Computed values

- monoclinic Ga4Sr3Zn7 (C2/m): r2SCAN energy of formation -0.31 eV per atom
- rhombohedral Li2NpO6Sc (R3): r2SCAN energy of formation -2.84 eV per atom
- triclinic F7O5V4 (P1): r2SCAN+U energy of formation -2.75 eV per atom
- MgFeTeO6 (P312): r2SCAN+U energy of formation -1.64 eV per atom
- orthorhombic KSe3YZn (Cmcm): r2SCAN+rVV10 energy of formation -1.63 eV per atom
- monoclinic Mn3Ni4Zr2 (C2/m): r2SCAN energy of formation -0.27 eV per atom
- tetragonal Cu5SbSi (P4/mmm): r2SCAN energy of formation 0.04 eV per atom
- orthorhombic IrNi2Zn (Cmmm): r2SCAN energy of formation -0.13 eV per atom
- triclinic C16H14N2NiO5 (P-1): r2SCAN+rVV10 energy of formation -0.34 eV per atom
- double perovskite MnO6Sr2U: r2SCAN+U energy of formation -3.11 eV per atom
- rhombohedral C8H2Ni2O6 (R3m): r2SCAN+rVV10 energy of formation -0.59 eV per atom
- rhombohedral Ba3CeCrS6 (R-3c): r2SCAN+rVV10 energy of formation -2.18 eV per atom
- orthorhombic Ba2Cu2In (Cmmm): r2SCAN energy of formation -0.17 eV per atom
- SrCuGe (I41md): r2SCAN energy of formation -0.45 eV per atom
- rhombohedral BiCl8TlZn2 (R-3): r2SCAN+rVV10 energy of formation -1.30 eV per atom
- K2Cu3FeF12 (P1): r2SCAN+U energy of formation -2.28 eV per atom
- YAu (Cmcm): r2SCAN energy of formation -0.96 eV per atom
- rhombohedral Bi3PaS8Tl3 (R-3m): r2SCAN+rVV10 energy of formation -0.77 eV per atom
- triclinic C7H5AlCl2O2 (P-1): r2SCAN+rVV10 energy of formation -0.65 eV per atom
- monoclinic Ba2F8Pb (Cm): r2SCAN energy of formation -3.29 eV per atom
- monoclinic CrCu3F12Tl2 (C2/m): r2SCAN+U energy of formation -2.15 eV per atom
- rhombohedral CoV12 (R-3m): r2SCAN energy of formation 0.05 eV per atom
- Tl4InCl5 (I4): r2SCAN+rVV10 energy of formation -1.14 eV per atom
- orthorhombic K2S2TeZr (Cmcm): r2SCAN+rVV10 energy of formation -1.58 eV per atom
- rhombohedral BaO8P2Si (R-3m): r2SCAN energy of formation -2.72 eV per atom
- orthorhombic Al12CrNi (Amm2): r2SCAN energy of formation -0.12 eV per atom
- orthorhombic Al2As2Fr2O7 (Imm2): r2SCAN energy of formation -2.29 eV per atom
- orthorhombic Bi4O4Se3 (Amm2): r2SCAN energy of formation -0.90 eV per atom
- monoclinic AmAu2O16S4 (C2/m): r2SCAN energy of formation -1.38 eV per atom
- NaPuCl6 (P-31m): r2SCAN+rVV10 energy of formation -1.81 eV per atom
- monoclinic CuIS (C2/m): r2SCAN+rVV10 energy of formation -0.13 eV per atom
- cubic O6Ra2SnYb (Fm-3m): r2SCAN energy of formation -2.62 eV per atom